DFT results

| formula | space group | theory | remark | energy of mixing from TaCo4 and WCo4 in the I4/m structure [meV/atom] |
|---|---|---|---|---|
| Ta2WCo12 | I4/m, tetragonal | r2SCAN | doubtful: it includes the strain energy of another functional's geometry | -2.423 |